Computed values

hexagonal Mg3Ru2CuSn3 intermetallic in P-62m by r2SCAN meta-GGA → interband ε_2 at 3 eV 17, interband ε_2 at 5 eV 12
cubic manganese aluminum telluride MnAl2Te4 in Fd-3m by r2SCAN+rVV10 → enthalpy of formation -0.49 eV/atom
trigonal VHf3C2As2 in P3m1 by r2SCAN meta-GGA → bulk modulus K 168 GPa
hexagonal BaBi intermetallic in P63/mmc by r2SCAN+rVV10 → shortest Bi–Bi distance 3.40 angstrom, shortest Ba–Bi distance 3.60 angstrom
BaFe(SO4)2 in P-1 by r2SCAN+U → enthalpy of formation -2.08 eV/atom
orthorhombic Mg8In2Ga intermetallic in Immm by r2SCAN meta-GGA → shortest Mg–Ga distance 2.70 angstrom, shortest Mg–In distance 3.00 angstrom, shortest Mg–Mg distance 3.07 angstrom
rhombohedral Hf3Co8Pd intermetallic in R3m by r2SCAN meta-GGA → shortest Co–Co distance 2.38 angstrom, shortest Hf–Co distance 2.73 angstrom, shortest Co–Pd distance 2.77 angstrom
hexagonal Mn4OF6 in P63mc by r2SCAN+U → shortest Mn–O distance 1.95 angstrom, shortest Mn–F distance 2.09 angstrom